DFT results

Task: estimate the B3LYP-D4/C-PCM result for the second intermediate in the aqueous cleavage of the Ge-Ge bond of GeH2(OH)-GeH3 (a cluster model of germanium) by HF (3 further explicit waters, etchant at 1 mol/L, associative path; at this point: with the bond broken and a new group on the center).
Answer: internuclear distance of the scissile Ge–Ge bond to the leaving group 5.537 Å, Ge-F bond length (entering group) 1.792 Å and angle between the newly bound group and the leaving group at the reaction center 64 degrees

Task: estimate the HSE06 on r2SCAN geometries result for an O atom (bonded to 2 In and 1 Ga; 3.07 Å from the defect) at interstitial H (charge -1; as H on metal; nearest metals In at 1.8 Å, In at 1.9 Å, Ga at 2.7 Å, Ga at 3.2 Å and In at 3.4 Å) in a-In–Ga–Zn–O with cation ratio In:Ga:Zn = 2:2:1 (remark: such values missed their lab check; a learned potential made the glass; usually not the lowest form at this charge).
Answer: nuclear quadrupole coupling constant C_Q of ¹⁷O 5.55 MHz

Task: estimate the DFT (r2SCAN) result for a metal with a share of the trapped electrons at interstitial H (charge -1; with two electrons trapped on metals) in a-In–Ga–Zn–O with cation ratio In:Ga:Zn = 1:1:4 (remark: such values missed their lab check, which had only other elements; a learned potential made the glass; some sites may ionize in a larger cell; some sites aren't minima in HSE06; some sites include a lasting rearrangement of the glass; most sites are probably less stable than at charge +1).
Answer: ¹¹⁵In NMR quadrupolar coupling magnitude abs(C_Q), averaged over 16 In sites 301 MHz, lowest absolute value of C_Q(¹¹⁵In) across 16 sites occupied by indium 165 MHz, maximum magnitude of the ¹¹⁵In quadrupolar coupling constant C_Q over 16 In sites 469 MHz, variability (1 SD) in the magnitude of the ¹¹⁵In QCC (C_Q) across 16 In-occupied sites 101 MHz, average absolute ¹¹⁵In quadrupole coupling constant C_Q for the 8 sites where In is bonded to 3 O 329 MHz and average absolute ¹¹⁵In quadrupole coupling constant C_Q for the 7 sites where In is bonded to 4 O 283 MHz

Q: What does optB88-vdW//r2SCAN+rVV10 give for the reaction O-H* + HfCp2Me2 → O-Hf(C5H5)2Me* + CH4 (HfCp2Me2 = bis(cyclopentadienyl)dimethylhafnium) at a full inhibitor layer of acetic acid (bound by AcOH + OH* → C2H3O2* + H2O; 3.4 per nm²) on a-SiO₂ (4.1 OH/nm²) (1.45 nm² cell) (remark: not checked against measurements; a spectator ligand has slipped on or left its metal; one patch of a glass that a learned potential made; the slab has a lower form)?
A: The energy change of reaction from isolated reactants to adsorbed products is -0.98 eV and the reaction energy including product desorption, relative to the separated reactants is -0.78 eV.

Q: What does PBEsol (partly with r2SCAN force constants) + T-matrix and Boltzmann transport give for substitutional Re in cubic diamond (carbon) (charge -1, no free-carrier scattering, 1e20 defects/cm³) (remark: the same calculation in r2SCAN missed its lab check on dopants that give free carriers; from a small supercell, whose images affect the defect strongly)?
A: The κ_lat(200 K) is 490 W/m·K, the κ_lat(400 K) is 430 W/m·K and the κ_lat(600 K) is 390 W/m·K.

Task: estimate the r2SCAN on HSE06 geometries result for C on Si's site next to S on Si's site in diamond cubic Si in Fd-3m (charge +1, spin 1/2, about C3v symmetry, nucleus: Si with 4 Si at 2.35 to 2.36 Å, 5.53 Å from the atom with the most spin, mean of 3 alike) (remark: sensitive to the k-mesh; rough, as it's sensitive to the k-mesh; the isotropic part lacks core polarization).
Answer: ²⁹Si isotropic hf coupling (Axx + Ayy + Azz)/3 -8.71 MHz and A_dip(²⁹Si) (A∥ = A_iso + 2A_dip) -1.87 MHz

Task: estimate the r2SCAN with spin–orbit coupling result for LuNiAl₄ in #63 (r2SCAN structure, axes a < c < b).
Answer: ρλ along the a axis at constant λ 11.8 ×10⁻¹⁶ Ω m², ρ₀λ product along b (constant mean free path approximation) 37.5 ×10⁻¹⁶ Ω m², product of bulk resistivity and electron mean free path for current along c, with constant mean free path 14.4 ×10⁻¹⁶ Ω m² and ρλ product (constant mean free path, from the direction-averaged conductivity) 16.6 ×10⁻¹⁶ Ω m²

Task: estimate the ωB97M-V//ωB97X-D3(BJ) result for gaseous RuI4 (name: ruthenium tetraiodide) (remark: not checked against measurements; a ground state's spin is unsure; probably a little low, as the bonds to iodine come out too short).
Answer: vertical detachment energy (VDE) of the anion 4.42 eV

Task: estimate the ωB97M-V//ωB97X-D3(BJ) result for the gas-phase dissociation ZnEt2(AsH3)⁺ → ZnEt2⁺ + AsH3 (remark: not checked against measurements).
Answer: ΔE_diss(0 K) 0.68 eV

Task: estimate the BEEF-vdW + harmonic transition-state theory on rescaled rev-vdW-DF2 geometries and vibrations result for H diffusion into the Al-terminated RuAl(100) surface (1.4 H atoms/nm², from its most stable site up to 2.15 Å deep to that 2.15 to 4.3 Å deep, no tunneling) (remark: not checked against measurements; has an imaginary mode, so a lower structure may lie near).
Answer: log10 k (k in s⁻¹) at 200 °C 9.2, log10 k (k in s⁻¹) at 300 °C 9.5 and log10 k (k in s⁻¹) at 400 °C 9.7

Task: estimate the transition-state theory on optB88-vdW//r2SCAN+rVV10 result for MoO2Cl2 adsorbed on bare amorphous HfO2 (1.19 nm² cell, gas at 10 Pa) (remark: not checked against measurements; one patch of a glass that a learned potential made).
Answer: log10 θeq of the intact molecule at 250 °C, neglecting reactions 0.0

Task: estimate the ωB97M-V//PBE0-D3(BJ) result for the gas-phase reaction GeF3(OH) → GeF2(OH) + F.
Answer: DH_298 (bond dissociation enthalpy) 514.5 kJ/mol, reaction Gibbs energy, ΔrG, at T = 298 K and p = 1 bar 471 kJ/mol, reaction Gibbs energy, ΔrG, at T = 500 K and p = 1 bar 440 kJ/mol and reaction Gibbs energy, ΔrG, at T = 700 K and p = 1 bar 410 kJ/mol

Task: estimate the ωB97M-V//ωB97X-D3(BJ) result for gaseous SeO(OH) (name: hydroxooxoselenium).
Answer: Se(4p) character of the hole left by vertical ionisation 56 %, O(2p) character of the hole left by vertical ionisation 42 % and RMS radius of the orbital vacated by vertical ionization 1.5 Å

Q: What does r2SCAN+rVV10//rev-vdW-DF2 give for HCl(ads) + O(ads) → OH(ads) + Cl(ads) on Ni/Si-terminated NiSi(111) (remark: the same calculation in rev-vdW-DF2 missed its lab check)?
A: The activation energy Ea (reference: reactants adsorbed separately) is 0.01 eV.

Q: What does r2SCAN+rVV10 give for NH₃ on Ge(110) whose top Ge atoms each carry one H (coverage 0.74 per nm², intact) (remark: not checked against measurements)?
A: The Ead (negative values indicate attraction to the surface) is -0.16 eV.

Task: estimate the DFT (r2SCAN) result for an O atom (bonded to 4 Zn at 1.96 to 2.09 Å) in a-GaZnO (Ga:Zn = 1:1) (defect-free, quenched sample 2) (remark: such values missed their lab check; a learned potential made the glass).
Answer: nuclear quadrupole coupling constant C_Q of ¹⁷O 0.96 MHz and ηQ 0.88